Computed values

B11 ZrAg; optB88-vdW (remark: doubtful: it includes the strain energy of another functional's geometry); energy of formation -0.14 eV/atom
Sn3PtS7Se in R3m, +1% uniaxial strain along [0001], other dimensions held; GGA-PBEsol (remark: doubtful); static permittivity 13.7
B1 scandium monosulphide, (111) in-plane biaxial strain of +4.5%; PET-OMat-S (machine-learned potential); lowest optical phonon at the zone centre (negative if imaginary) 277.5 cm⁻¹
monoclinic Ga6Al2NP7 in Pm; GGA-PBE; hole mass (harmonic mean over directions) 0.231 m_e